Calculated properties

DFT-r2SCAN run on Ti₂Ni₂Ga intermetallic (Immm) finished: mean Bader charge (Ti) = 1.33 e, mean Bader charge (Ni) = -1.14 e, mean Bader charge (Ga) = -0.38 e
DFT-r2SCAN run on Ni2Rh (P21/m) finished: states at the Fermi level per eV per atom of its element (Ni 3d) = 0.91, states at the Fermi level per eV per atom of its element (Rh 4d) = 0.87
r2SCAN+U run on europium magnesium neptunium oxide (Eu₂MgNpO₆) (C2/m) finished: sizes of spin moments (with spin-orbit coupling, Eu) = 6.33 μB, sizes of spin moments (with spin-orbit coupling, Np) = 1.68 μB, net spin moment (with spin-orbit coupling) = 14.84 μB per formula unit
DFT-r2SCAN run on Sc₂NTe (R3̄m) finished: bulk modulus = 115 GPa